Sb substituting for Ti in ZrTiSe4 (P2/m) (1 in 4) was studied in r²SCAN+D3(BJ), where its density of states within about 0.4 eV of the Fermi energy equals 0.249 states/eV per atom. V3Ga2N (#213) was studied in HSE06, where its density of states within about 0.4 eV of the Fermi energy equals 0.392 states/eV per atom. The (110) surface plane of Sr2Ni3 (#64) (film 6.7 angstroms in thickness) was studied in HSE12, where its density of states within about 0.4 eV of the Fermi energy equals 0.422 states/eV per atom. A neutral N vacancy (Vac_N) (site 1 of 6) in HfNb3V2N6 (#156) (48 atoms/cell) was studied in HSE12s, where its density of states within about 0.4 eV of the Fermi energy equals 0.252 states/eV per atom.